SrCaPd₂Al₄Si₂ (space group #5), +2.4% biaxial strain in the (100) plane by HSE03+SOC => calculated bandgap energy 0.00 eV
CaIn2Te4 (space group I422), -4.5% biaxial strain in the (001) plane, other dimensions held by DFT (r2SCAN) => calculated bandgap energy 0.92 eV
C₃H₂₀Cl₂N₂O₅Pt (space group #2), at 1.5 GPa by HSE06+D3(BJ) => calculated bandgap energy 3.77 eV
AlB2-type MoB₂, -0.5% uniaxial strain along [1-100] by HISS => calculated bandgap energy 0.00 eV [measured: unstrained MoB2 (hexagonal, P6/mmm): band gap = 0 eV (metallic, no gap)]
Ta₄VW (space group #51) by LAK => calculated bandgap energy 0.00 eV
Cs₃RhF₆ (space group #12), +2% uniaxial strain along [010], other dimensions held by hybrid DFT (HSE06) => calculated bandgap energy 4.64 eV
Sc₂FeCo₃ (space group #166) by hybrid DFT (HSE06) => calculated bandgap energy 0.00 eV
C6H11NO5 (space group P1), +1.5% uniaxial strain along [010], other dimensions held by r²SCAN+D3(BJ) => calculated bandgap energy 5.36 eV
IrGa (space group Pnma) by DFT (PBEsol) => calculated bandgap energy 0.00 eV
CrZr2NbN4 (space group I-4m2), spins alternating (101) planes by DFT (PBEsol) => calculated bandgap energy 0.00 eV
HfSn₃S₇Se (space group #160), -1.6% biaxial strain in the (0001) plane by SCAN => calculated bandgap energy 0.85 eV
B₄As₃N (space group #215) by SCAN+rVV10 => calculated bandgap energy 0.30 eV